r2SCAN meta-GGA predicts that monoclinic LiV3O6 [Cm] has a volume of 10 Å³/atom.
r2SCAN+U predicts that monoclinic Li5Ti3O8 [P2/m] has a heat of formation of -2.9 eV per atom.
r2SCAN meta-GGA gives MnRuPt8 [P4/m] a volume of 15 Å³/atom.
r2SCAN+rVV10 gives CsNaNi2F6 [Amm2] a largest atomic magnetic moment of 1.67 μB, a saturation magnetic polarisation J_s of 0.00 T and an energy of the lowest non-ferromagnetic order relative to the ferromagnetic state of -106 meV per magnetic atom.
r2SCAN meta-GGA gives rhombohedral BaLa2Th2O8 [R-3m] a static dielectric constant κ of 26.
r2SCAN+U gives tetragonal Rb3FeO4 [I-42m] a density of 3.69 g/cc.
r2SCAN+rVV10 predicts that cubic Cs2TlBi [Fm-3m] has a volume of 45 Å³/atom.
DFT (PBE) predicts that tetragonal BaFeSb2 [P4/nmm] has a total magnetic moment per atom of 0.0 μB per atom.
DFT (PBE) predicts that orthorhombic Ti3Mn4Os2Si3 [Imm2] has a volume of 13 Å³/atom.
r2SCAN+U predicts that rhombohedral Ba2La2CoTe2O12 [R-3] has a heat of formation of -2.5 eV per atom.
r2SCAN meta-GGA gives tetragonal NaBaInSb2 [I-4m2] a heat of formation of -0.7 eV per atom.
r2SCAN meta-GGA predicts that orthorhombic SrBCBr [Cmce] has a density of 4.22 g/cc, a signed distance to the hull of all other phases (positive above) of 9 meV/atom and a cohesive energy of 5.37 eV per atom.